Calculated properties

Calculations on Ga on Si's site in 4H-SiC in P63mc (4H polytype, charge 0, spin 1/2, on the hexagonal site of Si, about C1 symmetry) with DD-PBE0 on HSE06 geometries yield a total carbon spin population of 0.93 electrons, a total gallium spin population of 0.03 electrons and a total silicon spin population of 0.04 electrons.